Calculated properties

1. WSi2 (I4/mmm), H migration by the interstitial mechanism, no tunneling, in the slowest direction, along [001]: r²SCAN+rVV10 + harmonic transition-state theory on rescaled r²SCAN geometries and vibrations (remark: not checked against measurements) log10 of the diffusion coefficient in m²/s at 100 °C -15.3, log10 of the diffusion coefficient in m²/s at 400 °C -10.9, log10 of the diffusion coefficient in m²/s at 800 °C -8.8, activation energy for diffusion from the Arrhenius slope at 400 °C 0.74 eV, log10 of the diffusion pre-exponential factor D_0 (m²/s) at 400 °C -5.3
2. TaN (P6̄2m), interstitial C (Cᵢ) diffusion, ground state C_N with the N atom pushed out, slow direction lying in (001): PBEsol + harmonic transition-state theory on rescaled r²SCAN geometries and vibrations (remark: not checked against measurements; the lowest interstitial has a host atom off its site, which may take a high barrier to reach; in the undisturbed crystal it would dissolve less, bind to vacancies much more strongly and perhaps move faster; one saddle of the network is mostly a move of host atoms, with an assumed prefactor; a lower path may have been missed; most of the impurity would be trapped at vacancies, so a measured diffusivity would be lower; reaching this path from the most stable site may cost more) log10 of the diffusion coefficient in m²/s at 100 °C -71.4, log10 of the diffusion coefficient in m²/s at 400 °C -42.3, log10 of the diffusion coefficient in m²/s at 800 °C -28.9, activation energy for diffusion from the Arrhenius slope at 400 °C 4.83 eV, log10 of the diffusion pre-exponential factor D_0 (m²/s) at 400 °C -6.1
3. an extra Br atom in amorphous TiSi, mean over cells, no tunneling: RPBE + harmonic transition-state theory on rescaled r²SCAN geometries and vibrations (remark: not checked against measurements; a site's energy may be too low, if the glass itself settled; a most stable site has a host atom moved to another place, and a lower one may have been missed; a saddle's energy may be too low, if the glass itself settled; an unconverged hop may be higher; the chain of hops may not join up in DFT; mostly host atoms move at a saddle, so the prefactor is poor; for H in metallic glasses such barriers are mostly above the measured ones; a learned potential made the glass; may be off by several orders of magnitude) log₁₀ D (D in m²/s) at 25 °C -53.8, log₁₀ D (D in m²/s) at 100 °C -44.4, log₁₀ D (D in m²/s) at 400 °C -27.8
4. Co (P6₃/mmc), interstitial He (Heᵢ) diffusion, ferromagnetic, in the fastest direction, along [001]: RPBE + harmonic transition-state theory (remark: not checked against measurements; rough, as the barrier is comparable to kT; most of the impurity would be trapped at vacancies, so a measured diffusivity would be lower) log10 of the diffusion coefficient in m²/s at 100 °C -7.4, log10 of the diffusion coefficient in m²/s at 400 °C -7.3, log10 of the diffusion coefficient in m²/s at 800 °C -7.2, activation energy for diffusion from the Arrhenius slope at 400 °C 0.02 eV, log10 of the diffusion pre-exponential factor D_0 (m²/s) at 400 °C -7.1